Computed values

Calculations on the reaction Ru(acac)2(CO)2 → C12H13O6Ru* + H* (by C-H scission; Ru(acac)2(CO)2 = bis(acetylacetonato)dicarbonylruthenium) on clean W(110) (cell footprint 1.48 nm², gas pressure set to 10 Pa) with transition-state theory on r2SCAN+rVV10 (remark: this method missed its lab check on sticking probabilities; a lower path may exist) yield a log10 of the reverse rate constant in s⁻¹ at 250 °C of 3.7 and a log10 of the reaction probability at 250 °C of 0.0.